| formula | system | method | remark | result |
|---|---|---|---|---|
| free-standing rs-AlN(110) (bulk space group Fm-3m, thickness of 10 cation layers) | double-sided adsorption, 5 H2O per side per (2×2) cell of 46 Å² | r2SCAN+rVV10 | not checked against measurements | cation layer 1–2 spacing (surface layer = 1, avg. of both sides) 1.442 Å; cation layer 2–3 spacing (surface layer = 1, avg. of both sides) 1.423 Å; cation layer 3–4 spacing (surface layer = 1, avg. of both sides) 1.428 Å; cation layer 4–5 spacing (surface layer = 1, avg. of both sides) 1.423 Å; cation layer 5–6 spacing (surface layer = 1, avg. of both sides) 1.427 Å |
| freestanding (011)-oriented Hf0.5Zr0.5O2 thin film 8 cation layers thick, cut from the ferroelectric orthorhombic Pca2_1 phase | polar c axis, alternating Hf/Zr planes, 1 × (O → NH) per 37 Å² surface cell on each side | r2SCAN+rVV10 | not checked against measurements; it may have no barrier to the lower form; only metastable | out-of-plane distance between metal-ion layers 1 and 2, numbered from the positively poled face 1.388 Å; out-of-plane distance between metal-ion layers 2 and 3, numbered from the positively poled face 2.008 Å; out-of-plane distance between metal-ion layers 3 and 4, numbered from the positively poled face 1.726 Å; out-of-plane distance between metal-ion layers 4 and 5, numbered from the positively poled face 2.019 Å; out-of-plane distance between metal-ion layers 5 and 6, numbered from the positively poled face 1.550 Å; out-of-plane distance between metal-ion layers 6 and 7, numbered from the positively poled face 1.940 Å |
| free-standing HfO2 slab (parent phase: tetragonal P42/nmc, orientation: (112), cation layers: 8) | indices referred to a 3.6 × 3.6 × 5.2 Å cell, 1 O adsorbed as peroxide per 36 Å² surface cell on each side | r2SCAN+rVV10 | not checked against measurements | cation layer 1–2 spacing (surface layer = 1, avg. of both sides) 1.543 Å; cation layer 2–3 spacing (surface layer = 1, avg. of both sides) 1.915 Å; cation layer 3–4 spacing (surface layer = 1, avg. of both sides) 1.838 Å; cation layer 4–5 spacing (surface layer = 1, avg. of both sides) 1.744 Å |